Calculated properties

F substituting for O in amorphous Al₂O₃ sandwiched between W(110) electrodes (1.9 Å from the outermost atomic plane of the electrode at interface 1, coordinated by 1 Al and 3 W, 8.8×10¹³ cm⁻²) was studied in DFT (PBEsol) (remark: one site in one model; only its sign was checked against measurements), where its ΔSBH for electrons (positive = increase in effective work function) equals -0.12 eV. gaseous TeH(NEtMe)⁺ (doublet, cation of: (ethylmethylamido)hydridotellurium) was studied in ωB97X-D3(BJ) (remark: the ion is at best metastable), where its Hirshfeld charge on Te equals 0.53 e, its Hirshfeld charge q of the H atom bonded only to the central Te equals 0.05 e, its Hirshfeld partial charge on the ethylmethylamino group equals 0.42 e, its Hirshfeld Nα − Nβ for the Te atom equals 0.43, its Hirshfeld spin population on the terminal H atom bonded to the central Te equals 0.01 and its ethylmethylamido Hirshfeld spin population equals 0.56.